Calculated properties

Ag2In (space group P-6m2), neutral Ag vacancy (site 3 of 4), 48-atom cell, Ag-rich; HSE06 (remark: doubtful: it includes the strain energy of another functional's geometry); defect formation enthalpy ΔHf 0.93 eV
BaPd2Al5 (space group Immm), neutral H interstitial, 32-atom cell, from the pure elements; SOGGA11 (remark: doubtful: it includes the strain energy of another functional's geometry); defect formation enthalpy ΔHf -0.18 eV
Ag2MnCl5 (space group P1, #1), neutral Mn-on-Ag antisite (4-fold site), 32-atom cell, μi = μi(pure element); LDA (remark: doubtful: it includes the strain energy of another functional's geometry); defect formation enthalpy ΔHf -1.17 eV
Co2GeSi (space group R3, #146), neutral Ge-site vacancy (site 2 of 2), 32-atom cell, μi = μi(pure element); PBEsol (remark: doubtful); defect formation enthalpy ΔHf 1.96 eV
Hf2Ta2NbC5 (space group I4/mmm, #139), neutral Nb-site vacancy, 50-atom cell, μi = μi(pure element); MACE-MPA-0 (machine-learned potential); defect formation enthalpy ΔHf 5.27 eV
Au12CuIn3 (space group P4/mmm), neutral In-on-Au antisite (site 1 of 5), 32-atom cell, from the pure elements; PET-OMat-S (machine-learned potential); defect formation enthalpy ΔHf -0.29 eV
Cd4STe3 (space group P-4m2, #115), neutral S-on-Te antisite (site 1 of 2), 32-atom cell, μi = μi(pure element); WC (remark: doubtful: it includes the strain energy of another functional's geometry); defect formation enthalpy ΔHf -0.54 eV
Ba2Mg2Sb2O (space group P63/mmc), neutral Ba vacancy (3-fold site), 42-atom cell, from the pure elements; vdW-DF2 (remark: doubtful: it includes the strain energy of another functional's geometry); defect formation enthalpy ΔHf 3.82 eV
PtAu (space group P6_3/mmc, #194), neutral Au-on-Pt antisite, in the platinum-rich limit, using a cell of 48 atoms; r²SCAN+SOC (remark: doubtful: it includes the strain energy of another functional's geometry); defect formation enthalpy ΔHf -0.10 eV
ZrNiGe2 (space group P4/nmm, #129), neutral Zr-on-Ni antisite, 32-atom cell, μi = μi(pure element); PET-OMat-S (machine-learned potential); defect formation enthalpy ΔHf 1.13 eV
Mg7YZn5 (space group Cm, #8), neutral Mg-site vacancy (next to 6 Mg, 2 Y and 4 Zn), 26-atom cell, μi = μi(pure element); SevenNet-0 (machine-learned potential); defect formation enthalpy ΔHf 0.33 eV
Nb4GaS8 (space group F-43m), neutral Nb vacancy, 26-atom cell, from the pure elements; SevenNet-0 (machine-learned potential); defect formation enthalpy ΔHf 2.92 eV